DFT results

compound	symmetry	functional	remark	highest zone-center phonon [cm-1]	experimental value
K4AgCl5	I4, no. 79	r2SCAN+rVV10	without LO-TO splitting	198	-
Li2SiO3	Cmc21, no. 36	r2SCAN+rVV10	without LO-TO splitting	1039	-
Tl3CuSn2S6	P63, no. 173	r2SCAN meta-GGA	without LO-TO splitting	310	-
Li4SrGe2O7	Cc, no. 9	r2SCAN meta-GGA	without LO-TO splitting	803	-
RbLiGeF6	F-43m	r2SCAN meta-GGA	without LO-TO splitting	602	-
pyrite-type SiN2	-	r2SCAN meta-GGA	without LO-TO splitting	1020	-
Li2BeF4	Fddd, no. 70	r2SCAN+rVV10	without LO-TO splitting	898	-
LiBF4	Pnma, no. 62	r2SCAN meta-GGA	without LO-TO splitting	1154	-
NaVO3	R-3, no. 148	r2SCAN meta-GGA	without LO-TO splitting	850	-
ScO(HCO2)	Pmm2, no. 25	r2SCAN meta-GGA	without LO-TO splitting	3059	-
K3NaAu2As2	P21/m	r2SCAN+rVV10	without LO-TO splitting	227	-
Li3H2F	Cmc21	r2SCAN meta-GGA	without LO-TO splitting	1142	-
NaSc(SO4)2	C2/m	r2SCAN+rVV10	without LO-TO splitting	1311	-
MoO3	Cc	r2SCAN meta-GGA	without LO-TO splitting	1024	MoO3 (Pnma): highest zone-centre phonon 996 cm⁻¹ (298 K, b_u Mo-O stretch, infrared)
Ge2SiO6	C2, no. 5	r2SCAN meta-GGA	without LO-TO splitting	1049	-
AgGeBr3	R3c, no. 161	r2SCAN+rVV10	without LO-TO splitting	200	-